First-principles data

Formula, Symmetry, Case, Theory, Remark, Mean distance to the nearest neighbour [Å], Distance between the film's outermost nuclei [Å], Shortest distance between two atoms [Å]
ordered K0.5Na0.5RuO3(001) surface, #15, film thickness 13.7 Å, DFT-PBEsol, not the ground state, 1.923, 12.48, 1.723
tantalum niobium vanadium carbide TaNb2VC2, #156, "(11-20) face, film thickness 6.1 Å", DFT-r2SCAN, -, 2.060, 4.560, 1.923